Simulation summary

* SrCo4Si6 (space group I-42m): r2SCAN ε_2^inter(3 eV) 19, ε_2^inter(5 eV) 11
* Ca2Ni4InGe3 (space group P-4m2): r2SCAN ε_2^inter(3 eV) 7.4, ε_2^inter(5 eV) 6.8
* AgGa (space group Pmmn): r2SCAN ε_2^inter(3 eV) 12, ε_2^inter(5 eV) 3.3
* YPd7As2 (space group I4/mmm, No. 139): r2SCAN ε_2^inter(3 eV) 13, ε_2^inter(5 eV) 8.2
* LaCu9Si4 (space group I4/mcm): r2SCAN ε_2^inter(3 eV) 15, ε_2^inter(5 eV) 7.7
* Ag2AuIn (space group F-43m, No. 216): r2SCAN ε_2^inter(0.5 eV) 53, ε_2^inter(0.75 eV) 38, ε_2^inter(1 eV) 11, ε_2^inter(1.25 eV) 5.0, ε_2^inter(1.5 eV) 2.7, ε_2^inter(2 eV) 5.1
* Ni2PtGe (space group P4/mmm, No. 123): r2SCAN ε_2^inter(0.5 eV) 21, ε_2^inter(0.75 eV) 24, ε_2^inter(1 eV) 35, ε_2^inter(1.25 eV) 49, ε_2^inter(1.5 eV) 57, ε_2^inter(2 eV) 38
* ZrRh5In4 (space group P4/mmm): r2SCAN ε_2^inter(3 eV) 11, ε_2^inter(5 eV) 12